Computed values

Task: estimate the r²SCAN+rVV10 result for Sn₂CuSr [Cmcm].
Answer: D_calc 6.44 g/cc, decomposition energy (negative if stable) -13 meV/atom, atomization energy per atom 3.74 eV per atom and total density of states (TDOS) at EF 0.31 per eV per atom

Task: estimate the DFT-PBEsol result for Al₈Ga₇AgSb₁₆ [P1].
Answer: D_calc 4.95 g/cc, decomposition energy (negative if stable) 41 meV/atom and total density of states (TDOS) at EF 0.27 per eV per atom

Q: What does r²SCAN+rVV10 give for SnBi₂Te₄ [R3̄m]?
A: The D_calc is 7.30 g/cc, the decomposition energy (negative if stable) is -4 meV/atom and the atomization energy per atom is 2.91 eV per atom.
Experimentally, it has a density of 7.49 g/cm³ (trigonal, calculated from lattice parameters).

Q: What does DFT-r2SCAN give for AgY₂Se [Cmcm]?
A: The D_calc is 6.17 g/cc, the decomposition energy (negative if stable) is -8 meV/atom, the atomization energy per atom is 4.60 eV per atom and the total density of states (TDOS) at EF is 0.50 per eV per atom.

Q: What does DFT-r2SCAN give for LaY3Mn4Si4 [P4mm]?
A: The D_calc is 5.09 g/cc, the decomposition energy (negative if stable) is 12 meV/atom, the atomization energy per atom is 4.64 eV per atom and the total density of states (TDOS) at EF is 0.42 per eV per atom.

Q: What does DFT-r2SCAN give for Ir7Sn4B3 [P63/m]?
A: The D_calc is 14.53 g/cc, the decomposition energy (negative if stable) is -18 meV/atom, the atomization energy per atom is 6.12 eV per atom and the total density of states (TDOS) at EF is 0.39 per eV per atom.

Task: estimate the DFT-r2SCAN result for Y3Mg2Pd3 [Cmcm].
Answer: D_calc 5.93 g/cc, decomposition energy (negative if stable) 48 meV/atom, atomization energy per atom 4.21 eV per atom and total density of states (TDOS) at EF 0.74 per eV per atom

Task: estimate the DFT-r2SCAN result for CeAgSb2 [P4/nmm].
Answer: D_calc 7.83 g/cc, decomposition energy (negative if stable) -74 meV/atom, atomization energy per atom 3.78 eV per atom and total density of states (TDOS) at EF 0.47 per eV per atom